DFT results

At the HSE06 ΔSCF on r2SCAN+rVV10 geometries level, a surface Al atom (bonded to 3 O, and to F of the adsorbate; 0.3 Å above the adsorbate-free surface's top heavy atom) beside intact adsorbed ClF3 on clean α-Al2O3(0001) surface (0.73 nm⁻² coverage) (remark: its lab check passed, but had no case like this; its calibration, in a metal, may not carry over; at best metastable, as a reacted form is lower) shows an EB(Al 2p3/2) (adsorbate-free surface E_vac = 0, calibrated to one experimental line) of 78.66 eV.
According to r2SCAN ΔSCF on r2SCAN+rVV10 geometries, a surface Al atom (bonded to 6 Ru and 4 Al, and to Cl of the adsorbate; level with the adsorbate-free surface's top heavy atom) beside reacted AlMeCl2 (split into CH3AlCl (on Ru) and Cl (on Al and Ru)) on clean RuAl(110) (1.00 nm⁻² coverage) (remark: its lab check passed, but had no case like this; its calibration, in a metal, may not carry over; other products may be lower) has an Al 2p3/2 binding energy (referenced to the Fermi level, calibrated to one measured line) of 72.43 eV.